First-principles data

PET-OMAD-S (machine-learned potential) run on ZrTa2C3 (space group #71) finished: E_mix (ref. TaC and ZrC, both Fm-3m) = -52.10 meV/atom